PBEsol on rescaled r2SCAN geometries gives a substrate-free layer, 2.92 nm thick, parallel to the (110) plane of tungsten (W) [Im-3m] (13 atomic layers) (remark: this method missed its lab check on elements' work functions) a Φ of 4.90 eV.